DFT results

formula & symmetry & system & functional & remark & result \\
\hline
silicon dangling bond with two N neighbors and one O neighbor, near the interface between Si(001) and Si$_2$N$_2$O & - & 3.5 Å into the amorphous Si2N2O from interface 1, total charge 0, reaction: Si-H + HF → Si-F + H2 & r2SCAN & one path at one site in one model; the products have a lower arrangement; not checked against measurements & reverse barrier 1.85 eV; reaction energy (final less initial state) -0.43 eV \\
AlF3 adsorbed on Mo(110) & - & - & RPBE//rev-vdW-DF2 & the same calculation in rev-vdW-DF2 missed its lab check & adsorption energy (negative if bound) -1.29 eV; formation energy (against Al(s), HF(g) and H2(g)) -4.81 eV \\
C-type Sc$_2$O$_3$ & - & Sc vacancy defect, lowest-energy configuration for each charge state & r2SCAN & not checked against measurements & relaxation volume (charge -3, Fermi level at the valence band top) 9.7 Å³; relaxation volume (charge -3, Fermi level at the conduction band bottom) 5.8 Å³; slope of the formation energy with tensile biaxial strain in the (001) plane (charge -3, Fermi level at the valence band top) -122 meV/%; slope of the formation energy with tensile strain under uniaxial stress along [110] (charge -3, Fermi level at the valence band top, minimum over orientations) -80 meV/%; slope of the formation energy with tensile strain under uniaxial stress along [110] (charge -3, Fermi level at the valence band top, maximum over orientations) -13 meV/% \\
V-substituted 2H-WS$_2$ (P63/mmc, 12.5% of the W sublattice, 2.3×10²¹ dopants/cm³) & - & bulk layered material, ordered neutral dopants, lattice constants fixed at pristine r2SCAN+rVV10 values, SOC neglected & TASK on r²SCAN+rVV10 geometries & not checked against measurements & Fermi level below the valence band edge (undoped host with as many holes in rigid bands) 0.754 eV; density of states at the Fermi level (undoped host with as many holes in rigid bands) 9.5e+21 per eV per cm³ \\
gas-phase dissociation MeOCH2CH2OMe⁺ → CH3OCH2CH2O + CH3⁺ & - & parent molecule: 1,2-dimethoxyethane & ωB97M-V//ωB97X-D3(BJ) & not checked against measurements & dissociation energy at 0 K 4.32 eV \\
a vacancy of Sn in free-standing monolayer SnSe (puckered) & - & - & dielectric-dependent range-separated hybrid r²SCAN & such values missed their lab check & transition level above valence band (0/-2) 0.88 eV; transition level below conduction band (0/-2) 1.31 eV; transition level relative to the vacuum level (0/-2) -4.20 eV \\
am-InGaZnO$_4$ & - & Zn atom (neighbours O at 1.97, 1.98, 2.05, 2.25 and 2.29 Å; nearest metal Ga at 2.92 Å), quenched structure 4, no defects & r2SCAN & not checked against measurements; a learned potential made the glass & initial-state Zn 1s binding-energy shift (relative to its element's mean in the defect-free film) 0.12 eV \\
cubic GaAs & F$\bar{4}$3m & substitutional O on the As site at the As-core 90° Shockley partial, Burgers vector 1/6⟨112⟩, line along ⟨110⟩, glide plane (111), core structure: glide set, with the double-period reconstruction, one defect per 16.0 Å of line & r2SCAN & not checked against measurements & transition level above the bulk valence band (+1/-1, in the bulk) 0.71 eV \\
wurtzite GaN & - & pair made of an O atom occupying a N lattice site and H at an interstitial site, charge 0, Cs symmetry, local vibrational mode: the 3rd highest of 4 & r2SCAN & - & harmonic wavenumber 1128 cm-1; harmonic wavenumber (D in place of the defect's H) 849 cm-1 \\
vacuum-separated HfO$_2$ (010) slab containing 4 cation planes and constructed from the non-centrosymmetric orthorhombic structure (space group Pca2_1) & - & clean slab with relaxed in-plane lattice vectors, areas from the initial (as-cut) cell, polar axis along [001] & r²SCAN+rVV10 & not checked against measurements & surface energy (mean of both faces) 2.29 J/m2; energy relative to the bulk monoclinic (P21/c) phase 983.6 meV per cation; energy of the crystal that it was cut from relative to the bulk monoclinic (P21/c) phase 44.8 meV per cation; magnitude of the difference between its faces' vacuum levels 0.00 eV \\
oxygen interstitial defect in a-In-Zn-O, In/Zn = 1/3 & - & at a site where it rests at charge 0 as a peroxide ion, with O bonded to Zn at 2.07 Å, In at 2.28 Å, In at 2.41 Å, and O bonded to Zn at 2.05 Å, Zn at 2.10 Å, In at 2.22 Å & HSE06 (relaxed in HSE06) & a learned potential made the glass; not checked against measurements, and a related check on crystals missed; one site in one model; includes a lasting rearrangement of the glass & effective correlation energy U -0.20 eV \\
Σ3 (111)[1-10] symmetric tilt grain boundary in fcc Rh & - & mode I loading normal to the GB, 0 K, lateral lattice clamped, bicrystal with 12 sites, narrowest span 2.7 Å, interboundary distance 13 Å, 450 eV cutoff & r2SCAN & not checked against measurements; usually a few % past an instability & ideal tensile strength (the highest normal stress) 38.5 GPa \\
reaction ZrI$_2$(g) + e⁻ → ZrI(g) + I⁻(g) & - & - & ωB97M-V//ωB97X-D3(BJ) & not checked against measurements; a ground state's spin is unsure & thermochemical threshold energy at 0 K 0.87 eV \\
silicon–iron neutral-atom pair in isolation & - & state: lowest found, energy reference: free atoms & scalar-relativistic r²SCAN & not checked against measurements & interaction energy (1.1 Å apart) 33.59 eV; interaction energy (1.2 Å apart) 20.64 eV; interaction energy (1.3 Å apart) 12.32 eV; interaction energy (1.4 Å apart) 6.921 eV; interaction energy (1.5 Å apart) 3.371 eV; interaction energy (1.6 Å apart) 1.040 eV \\
antipolar Pbca phase of HfO$_2$ with Ni substituted on 3.12% of the cation sites and 1.56% of the O sites vacant for charge compensation & - & fully relaxed, single Hf$_{31}$NiO$_{63}$ SQS & r2SCAN & not checked against measurements & shortest edge of the pseudocubic cell 5.002 Å; middle edge of the pseudocubic cell 5.074 Å; longest edge of the pseudocubic cell 5.224 Å \\
hexagonal YNi$_4$B & P6/mmm & DFT-r2SCAN optimised crystal structure & LAK + Boltzmann transport with a constant mean free path & not checked against measurements & transverse orbital magnetoresistance Δρ/ρ (averaged over three axes, with field times mean free path at 100 T nm) 2.9 %; transverse orbital magnetoresistance Δρ/ρ (averaged over three axes, with field times mean free path at 1000 T nm) 54 %; longitudinal orbital magnetoresistance Δρ/ρ (averaged over three axes, with field times mean free path at 100 T nm) 1.6 %; longitudinal orbital magnetoresistance Δρ/ρ (averaged over three axes, with field times mean free path at 1000 T nm) 26 % \\
c-BN & - & Al atom occupying a B lattice site, N$_{defect}$ = 1E+20 cm-3, zero defect charge & r²SCAN + T-matrix and Boltzmann transport & this method missed its lab check & reduction of the lattice thermal conductivity at 300 K 46 %; added thermal resistivity at 300 K 1.0 m K/kW \\
O adsorbed on Si-terminated NiSi$_2$(111) & - & weakest-bound O at 5.9 atoms/nm² (3/cell), most stable site, others still adsorbed & rev-vdW-DF2 & the layer reconstructs the surface, and other reconstructions may be lower; metastable, as a structure with a displaced host atom lies lower & largest displacement of a host atom (in the cell, from all its O atoms together) 1.34 Å; strain energy of the host lattice (in the cell, from all its O atoms together) 2.05 eV \\
H$_2$* + F* → HF* + H* on the Si-terminated PtSi(011) surface (b < a < c) & - & - & harmonic transition-state theory on r²SCAN+rVV10//rev-vdW-DF2 & the same calculation in rev-vdW-DF2 missed its lab check on barriers & log10 of the forward rate constant in s⁻¹ (200 °C, per site at unit coverages) -7.5; log10 of the forward rate constant in s⁻¹ (300 °C, per site at unit coverages) -4.5; log10 of the forward rate constant in s⁻¹ (400 °C, per site at unit coverages) -2.5; log10 of the backward rate constant in s⁻¹ (300 °C, per site at unit coverages) 6.3 \\
the reaction SiCl2CH3* → SiClCH3* + Cl* on Si-terminated NbSi2(10-12) & - & - & harmonic transition-state theory on rev-vdW-DF2 & this method missed its lab check on barriers & log10 of the forward rate constant in s⁻¹ (200 °C) 11.0; log10 of the forward rate constant in s⁻¹ (300 °C) 11.2; log10 of the forward rate constant in s⁻¹ (400 °C) 11.4; log10 of the backward rate constant in s⁻¹ (300 °C, per site at unit coverages) 7.8 \\
amorphous SiO2 with 4.1 OH per nm² & - & reaction O-H* + MoO2Cl2 → O-MoO2Cl* + HCl at a full inhibitor layer of ethanol (bound by EtOH + OH* → C2H5O* + H2O; 3.4 per nm²), less one molecule per cell,, 1.45 nm² cell, gas at 10 Pa & transition-state theory on rev-vdW-DF2//r²SCAN+rVV10 & not checked against measurements; one patch of a glass that a learned potential made; the slab has a lower form; with estimated vibrations & Arrhenius activation energy of the reaction from the adsorbed state (400 °C) 0.68 eV; log10 of the rate constant of the reaction from the adsorbed state in s⁻¹ (400 °C) 8.2; log10 of the reverse rate constant in s⁻¹ (400 °C) 9.0; Arrhenius activation energy of desorption of the gaseous product (400 °C) 0.37 eV; log10 of the rate constant of desorption of the gaseous product in s⁻¹ (400 °C) 12.4; log10 of the reaction probability per collision (400 °C) -5.2 \\
an isolated pair of neutral Mn and Os atoms & - & lowest electronic state found, head-on collision, by centre-of-mass energy & scalar-relativistic MP2 & not checked against measurements; lacks spin-orbit coupling, which matters here; less sure, as one determinant describes the pair poorly; far from CCSD(T), as second order isn't enough & distance of closest approach (at 10 eV) 1.413 Å \\
β-Si3N4 & P63/m & interstitial H next to interstitial O, net spin 1 μB at charge 0 and 0 μB at charge -1, in a metastable form at charge -1 & HSE06 + one-dimensional multiphonon theory & one charge is never the lowest (negative U); from an extrapolated curve; near or past the s-wave limit, so it only shows fast capture; such values missed their lab check badly, and real capture can be far faster & direct multiphonon capture cross-section at 300 K (hole capture at charge -1) 5.6e-14 cm²; direct multiphonon capture cross-section at 150 K (hole capture at charge -1) 1.2e-13 cm²; direct multiphonon capture cross-section at 450 K (hole capture at charge -1) 3.5e-14 cm²; direct multiphonon capture coefficient at 300 K (hole capture at charge -1) 6.5e-07 cm³/s; activation energy of the capture cross-section near 300 K (hole capture at charge -1) -0.03 eV \\
free-standing ($\bar{1}$01) slab of monoclinic (P21/c) Hf$_{0.5}$Zr$_{0.5}$O$_2$ with 8 cation layers & - & alternating Hf/Zr planes, under +3% in-plane biaxial strain, no adsorbates & PBEsol on r²SCAN+rVV10 geometries & not checked against measurements & surface energy (mean of both faces, relative to the equally strained crystal) 1.24 J/m2; energy relative to the bulk monoclinic (P21/c) phase without strain 440.5 meV per cation; energy of the equally strained crystal that it was cut from relative to the bulk monoclinic (P21/c) phase without strain 79.8 meV per cation; magnitude of the difference between its faces' vacuum levels 0.00 eV \\
Ag atom dissolved interstitially in amorphous SiO$_2$ & - & q = +1, mean over supercells & DD-PBE0 on r²SCAN geometries & the same calculation in r2SCAN missed its lab check; a learned potential made the glass & barrier to migrate 10 Å from its lowest site 0.55 eV \\
Y on Ta's site in amorphous Ru50Ta50 & - & mean over sites & r2SCAN & not checked against measurements; a learned potential made the glass; only 1 site gave a value; sites were chosen for an easy hop of the host's atom & binding energy to a neighbouring Ta vacancy (positive if they attract) 0.46 eV; barrier to hop into a neighbouring Ta vacancy 0.46 eV \\
bare Ru(0001) & - & ordered monolayer of the alcohol C12H26O (R-OH → RO* + ½ H2, R = dodecyl), 5.29 molecules per nm², 1 per cell & rev-vdW-DF2 & this kind of calculation missed its lab check; such changes were mostly too negative & change in work function on coating -2.20 eV \\
slab model of the orthorhombic Pbcn ZrO$_2$ (111) surface (free-standing, 5 cation layers) & - & indexing cell: 5.0 × 5.6 × 5.2 Å, in-plane lattice: relaxed, reference area: as cut, surfaces: bare & r²SCAN+rVV10 & not checked against measurements; the Pbcn crystal isn't quite a minimum; the film left that phase as it relaxed, and what it became depends on the search & mean cation Bader charge in cation layer 1 (counted from the surface, mean of both faces) 2.65 e; mean cation Bader charge in cation layer 2 (counted from the surface, mean of both faces) 2.66 e; mean cation Bader charge in cation layer 3 (counted from the surface, mean of both faces) 2.66 e \\
Al–Cl bond scission of AlCl* to Al* + Cl* over Cu(111) & - & - & harmonic transition-state theory on rev-vdW-DF2 & this method missed its lab check on barriers & log10 of the forward rate constant in s⁻¹ (200 °C) 2.7; log10 of the forward rate constant in s⁻¹ (300 °C) 4.4; log10 of the forward rate constant in s⁻¹ (400 °C) 5.7; log10 of the backward rate constant in s⁻¹ (300 °C, per site at unit coverages) 12.3; log10 of the reaction probability per collision from the gas (300 °C) 0.0 \\
rock salt-type AlN:Mg,Si (4.17% Mg, 4.17% Si, relative to all cations) & - & fully relaxed, single Al$_{44}$Mg$_2$Si$_2$N$_{48}$ SQS & HSE06 on r²SCAN+rVV10 geometries & not checked against measurements & highest filled level relative to the wurtzite phase's (aligned at the anions) 0.73 eV; lowest empty level relative to the wurtzite phase's (aligned at the anions) 0.71 eV \\
(Mg, Mo)-codoped w-AlN with Mg on 25% and Mo on 8.33% of cation sites & - & fully relaxed, one Al$_{32}$Mg$_{12}$Mo$_4$N$_{48}$ SQS, lowest unconstrained polarization switching pathway found for 48 f.u. & r2SCAN & not checked against measurements; may be too low & switching barrier 75.4 meV per formula unit \\
otherwise H-covered Si(001)-2×1 & - & reaction Ga(C2H5)3(g) → Ga(C2H5)2* + C2H5* (dissociative adsorption) at the two atoms of one dimer (bare Si and bare Si), 2.36 nm² cell & rev-vdW-DF2//r²SCAN+rVV10 & not checked against measurements & adsorption energy before reaction (negative if bound) -1.09 eV; reaction energy (from the separated reactants to the product) -2.94 eV \\